Simulation summary

| formula | system | method | remark | result |
|---|---|---|---|---|
| amorphous SiO₂ with 4.1 OH per 100 Å² of surface | reaction [C2H3O2]* + Hf(NO3)4 → NO3* + [C2H3O2]Hf(NO3)3 at a full inhibitor layer of acetic acid (bound by AcOH + OH* → C2H3O2* + H2O; 3.4 per nm²), less one molecule per cell,, 1.45 nm² cell, gas at 10 Pa | transition-state theory on r2SCAN+rVV10 | not checked against measurements; one patch of a glass that a learned potential made; the slab has a lower form; with estimated vibrations | log10 of the prefactor of the reaction from the adsorbed state in s⁻¹ (250 °C) 13.1; log10 of the rate constant of the reaction from the adsorbed state in s⁻¹ (250 °C) -6.8 |
| clean TiN(100) | reaction Mo(MeCp)(CO)2(NO) → O* + C8H7MoNO2* (Mo(MeCp)(CO)2(NO) = dicarbonyl(methylcyclopentadienyl)(nitrosyl)molybdenum) at a full inhibitor layer of acetic acid (bound by AcOH → C2H3O2* + ½ H2; 5.6 per nm²), 1.78 nm² cell, gas at 10 Pa | transition-state theory on r2SCAN+rVV10 | not checked against measurements; from a constrained structure, not a true saddle; the top may be a constrained point on the way into the layer; with estimated vibrations | log10 of the prefactor of the reaction from the adsorbed state in s⁻¹ (250 °C) 10.5; log10 of the rate constant of the reaction from the adsorbed state in s⁻¹ (250 °C) -23.4 |
| bare Cu(111) surface | reaction Ru(tmm)(CO)3 → Ru(tmm)(CO)2* + CO* (Ru(tmm)(CO)3 = tricarbonyl(trimethylenemethane)ruthenium) at a full inhibitor layer of benzenethiol (bound by PhSH → C6H5S* + ½ H2; 5.4 per nm²), less one molecule per cell,, 1.48 nm² cell, gas at 10 Pa | transition-state theory on r2SCAN+rVV10 | not checked against measurements; a higher saddle may lie on the way; a lower path may exist; the inhibitors move aside, over an unknown barrier; with estimated vibrations | log10 of the prefactor of the reaction from the adsorbed state in s⁻¹ (250 °C) 13.0; log10 of the rate constant of the reaction from the adsorbed state in s⁻¹ (250 °C) -18.1 |
| bare Ru(0001) surface | reaction [C5H6O2]H* + Ru(dmpd)2 → [C5H6O2]Ru(dmpd)* + Hdmpd (Ru(dmpd)2 = bis(2,4-dimethylpentadienyl)ruthenium) at a full inhibitor layer of acetylacetone (enol) (bound by Hacac → C5H7O2* + ½ H2; 2.5 per nm²), less one molecule per cell,, 1.57 nm² cell, gas at 10 Pa | transition-state theory on r2SCAN+rVV10 | not checked against measurements; from a constrained structure, not a true saddle; with estimated vibrations | log10 of the prefactor of the reaction from the adsorbed state in s⁻¹ (250 °C) 12.3; log10 of the rate constant of the reaction from the adsorbed state in s⁻¹ (250 °C) -1.2 |
| a-Si₃N₄ with 4.3 NH₂/nm² and 4.3 NH/nm² | reaction [CH3O3S]* + Ru(EtCp)2 → EtCp* + [CH3O3S]Ru(EtCp) (Ru(EtCp)2 = bis(ethylcyclopentadienyl)ruthenium) at a full inhibitor layer of methanesulfonic acid (bound by MeSO3H + NH2* → CH3SO3* + NH3; 3.4 per nm²), less one molecule per cell,, 1.16 nm² cell, gas at 10 Pa | transition-state theory on r2SCAN+rVV10 | not checked against measurements; from a constrained structure, not a true saddle; its edge-sharing tetrahedra may be unusually reactive; one patch of a glass that a learned potential made; the slab has a lower form; with estimated vibrations | log10 of the prefactor of the reaction from the adsorbed state in s⁻¹ (250 °C) 12.9; log10 of the rate constant of the reaction from the adsorbed state in s⁻¹ (250 °C) -38.2 |
| bare W(110) surface | reaction MoO2Cl2 → MoO2Cl* + Cl* at a full inhibitor layer of acetic acid (bound by AcOH → C2H3O2* + ½ H2; 7.4 per nm²), less one molecule per cell,, 1.48 nm² cell, gas at 10 Pa | transition-state theory on r2SCAN+rVV10 | not checked against measurements; an unconfirmed saddle; the inhibitors move aside, over an unknown barrier; with estimated vibrations | log10 of the prefactor of the reaction from the adsorbed state in s⁻¹ (400 °C) 13.2; log10 of the rate constant of the reaction from the adsorbed state in s⁻¹ (400 °C) -1.2 |
| amorphous Al₂O₃ with 7.2 OH per 100 Å² of surface | reaction O-[C3H9Si]* + MoCl5 → O-MoCl4* + [C3H9Si]Cl at a full inhibitor layer of (dimethylamino)trimethylsilane (bound by SiMe3(NMe2) + H* → SiC3H9* + C2H7N; 2.7 per nm²), 1.11 nm² cell, gas at 10 Pa | transition-state theory on r2SCAN+rVV10 | not checked against measurements; one patch of a glass that a learned potential made; the slab has a lower form; with estimated vibrations | log10 of the prefactor of the reaction from the adsorbed state in s⁻¹ (400 °C) 11.0; log10 of the rate constant of the reaction from the adsorbed state in s⁻¹ (400 °C) 0.4 |
| amorphous HfO₂ with 6.7 OH per 100 Å² of surface | reaction Hacac → acac* + H* (by O-H scission; Hacac = acetylacetone (enol)), 1.19 nm² cell, gas at 10 Pa | transition-state theory on r2SCAN+rVV10 | this method missed its lab check on sticking probabilities; one patch of a glass that a learned potential made; with estimated vibrations | log10 of the prefactor of the reaction from the adsorbed state in s⁻¹ (250 °C) 12.8; log10 of the rate constant of the reaction from the adsorbed state in s⁻¹ (250 °C) 11.0 |